{"compound": "(101) surface of α-cristobalite SiO2 with 4.9 Q³ silanols/nm²", "system": "band of the rock of CH2 bonded to two C (mixed with the C-C stretch of CH2 bonded to two C; the 3rd highest in wavenumber of 5 such; one mode per cell) at the reacting site after the step O-H* + Ir(EtCp)(cod) → O-Ir(cod)* + EtCpH (cod = 1,5-cyclooctadiene), lateral cell size 1.6 nm²", "method": "rev-vdW-DF2", "remark": "such values missed their lab check in r2SCAN+rVV10; the product may have lower forms", "vibrational frequency in the harmonic approximation [1/cm]": 796}